DFT results

reaction Ru(cymene)(tmm)* → Ru(cyclo[C(C(CH3)2)CHCHC(CH3)CHCH])(tmm)* + H* on Ru(0001), cymene: p-cymene, tmm: trimethylenemethane | RPBE//rev-vdW-DF2 | transition-state energy referenced to the vapour-phase reactant: 1.41 eV